DFT results

* cubic VMn12Fe10B6 (vanadium manganese iron boride) (F-43m): PBE net spin moment 0.81 μ_B/atom
* hexagonal ZrWN2 (zirconium tungsten nitride) (P-6m2): PBEsol formation energy from the elements -0.93 eV/atom
* orthorhombic ordered Al0.75In0.25P (Amm2), +2.25% uniaxial strain along [100], other dimensions held: HSE06@PBE calculated VBM–CBM gap 2.26 eV
* monoclinic ordered RbO3Br0.5Cl0.5 (Cm): WC average electron effective mass 0.83 m_0